Calculated properties

Li6NiZn2Si3 (#44) by r2SCAN -> integrated solar absorptance A_sol of an optically flat surface 48 %, localized surface plasmon resonance quality factor −ε1/ε2 at 555 nm 0.00, R at 555 nm 45 %, visible light transmittance of a film 10 nm thick 28 %, difference in %R between polarizations (λ = 555 nm) 7 points, median-to-maximum ratio of the plasma frequencies along the three principal axes 0.99
Pd2Sb2S5 (#164) by r2SCAN -> integrated solar absorptance A_sol of an optically flat surface 46 %, localized surface plasmon resonance quality factor −ε1/ε2 at 633 nm 0.00, R at 633 nm 40 %, visible light transmittance of a film 10 nm thick 28 %, difference in %R between polarizations (λ = 633 nm) 14 points, average interband ε2 from 800 to 2500 nm 33.2
PbNbS2 (#194) by r2SCAN+rVV10 -> integrated solar absorptance A_sol of an optically flat surface 52 %, localized surface plasmon resonance quality factor −ε1/ε2 at 633 nm 0.00, R at 633 nm 38 %
Mg3Zn (#194) by r2SCAN -> integrated solar absorptance A_sol of an optically flat surface 15 %, localized surface plasmon resonance quality factor −ε1/ε2 at 300 nm 5.03, R at 300 nm 88 %, visible light transmittance of a film 10 nm thick 15 %